compound & system & theory & remark & ⁷¹Ga quadrupole coupling C_Q (eQV_zz/h) [MHz] \\
\hline
a-InGaZnO$_4$ cooled at a rate of 270 × 10¹² K/s & Ga atom (bonded to 4 O; 3.69 Å from the defect) at interstitial H (charge -1; as a hydroxyl; nearest metals Ga at 2.3 Å, Ga at 2.6 Å, In at 2.9 Å, Ga at 2.9 Å and Zn at 3.0 Å) & LAK on r²SCAN geometries & such values missed their lab check; a learned potential made the glass; metals trap two of the electrons, and in HSE06 such forms are almost never as stable as charge +1; includes a lasting rearrangement of the glass & 15.9 \\